First-principles data

Ti₄WPd₃ in P4/mmm, tetragonal / HISS / D(E) averaged from about 0.2 eV below to about 0.2 eV above EF: 0.771 states/eV per atom
Sc₂Ti₃Ir in R-3m, rhombohedral / HISS / D(E) averaged from about 0.2 eV below to about 0.2 eV above EF: 0.530 states/eV per atom / spin polarisation in the vicinity of the Fermi level: -54.96 % / maximum local spin moment: 1.042 Bohr magnetons
YAuZnIn in F-43m, cubic, in the unit cell of ScAuZnIn / DFT-HSE06 / D(E) averaged from about 0.2 eV below to about 0.2 eV above EF: 0.257 states/eV per atom / average Fermi velocity: 10.30 10⁵ m/s
Ba2AuIn3 in Cm, at 4 GPa / optB88-vdW / D(E) averaged from about 0.2 eV below to about 0.2 eV above EF: 0.740 states/eV per atom
Ta₃W₂N₅ in P-6m2, hexagonal, in the unit cell of Ta₃Nb₂N₅ / OFR2 / D(E) averaged from about 0.2 eV below to about 0.2 eV above EF: 0.366 states/eV per atom
hexagonal Mn₃Ge, +1.6% (0001) biaxial strain / DFT-PBEsol / D(E) averaged from about 0.2 eV below to about 0.2 eV above EF: 1.258 states/eV per atom / spin polarisation in the vicinity of the Fermi level: 47.64 % / maximum local spin moment: 1.500 Bohr magnetons / energy relative to the unstrained structure: 7.465 meV atom⁻¹ / mean in-plane stress σ∥ (positive = tensile): 6.511 GPa; vs experiment: unstrained Mn3Ge (hexagonal, P63/mmc): ordered moment = 2 μB (for Mn, neutron diffraction)
Cu₆GaGe in P-6m2, hexagonal, in the unit cell of Cu₆SnGe / DFT-HSE06 / D(E) averaged from about 0.2 eV below to about 0.2 eV above EF: 0.268 states/eV per atom
BaSrZnAl in R3m / DFT-PBEsol / D(E) averaged from about 0.2 eV below to about 0.2 eV above EF: 1.132 states/eV per atom / average Fermi velocity: 2.295 10⁵ m/s / VRH shear modulus G: 8.59 GPa / VRH Young's modulus: 21.99 GPa / C11: 38.36 GPa / C12: 4.68 GPa
ScSbSe in P4/nmm, tetragonal, +4.5% strain along [001], no Poisson relaxation / r²SCAN+SOC / D(E) averaged from about 0.2 eV below to about 0.2 eV above EF: 0.430 states/eV per atom / energy relative to the unstrained structure: 14.48 meV atom⁻¹ / σ (uniaxial, tension positive): 3.952 GPa
ZrWCoSi₂ in I-4m2, tetragonal, +3% (110) biaxial strain / DFT-HSE06 / D(E) averaged from about 0.2 eV below to about 0.2 eV above EF: 0.294 states/eV per atom / spin polarisation in the vicinity of the Fermi level: -14.53 % / maximum local spin moment: 2.104 Bohr magnetons / energy relative to the unstrained structure: 33.06 meV atom⁻¹ / mean in-plane stress σ∥ (positive = tensile): 11.17 GPa
Nb₃W₂ in R-3m, rhombohedral / DFT-PBEsol / D(E) averaged from about 0.2 eV below to about 0.2 eV above EF: 0.757 states/eV per atom / VRH shear modulus G: 67.73 GPa / VRH Young's modulus: 185.2 GPa / C11: 321.9 GPa / C12: 187.6 GPa / C13: 199.3 GPa
Ta₆GaSi in Pm-3, cubic / SG4 / D(E) averaged from about 0.2 eV below to about 0.2 eV above EF: 1.213 states/eV per atom
Cr3Si-type Nb₃Pt / rSCAN / D(E) averaged from about 0.2 eV below to about 0.2 eV above EF: 1.267 states/eV per atom
ZnTe in P63/mmc / DFT (LDA) / D(E) averaged from about 0.2 eV below to about 0.2 eV above EF: 0.282 states/eV per atom / average Fermi velocity: 5.841 10⁵ m/s
Ni2CuIn3 in Cmmm / HISS / D(E) averaged from about 0.2 eV below to about 0.2 eV above EF: 0.279 states/eV per atom
Pt₃In₂S₂ in R-3m, rhombohedral, in the unit cell of Rh₃In₂S₂ / DFT (LDA) / D(E) averaged from about 0.2 eV below to about 0.2 eV above EF: 0.449 states/eV per atom